DFT results

Q: What does r2SCAN+rVV10 give for Hf0.5Zr0.5O2 + 12.5 at.% Ti (cation basis), orthorhombic Pbca, antipolar (epitaxial constraint: polar phase (001), biaxial strain 0%, orientation of lowest energy for this phase, 1 SQS, Hf14Zr14Ti4O64)?
A: The average effective coordination number of Ti is 6.5, the average bond length of Ti is 2.042 Å, the average effective coordination number of Hf is 6.9, the average bond length of Hf is 2.130 Å, the average effective coordination number of Zr is 6.8 and the average bond length of Zr is 2.142 Å.

Q: What does PBE0-D3(BJ)//ωB97X-D3(BJ) give for the gas-phase dissociative ionization e⁻ + LaEt2(NH2) → LaEt(NH2) + C2H5⁺ + 2 e⁻ (remark: not checked against measurements)?
A: The thermodynamic energy threshold E_thr at 0 K is 10.63 eV.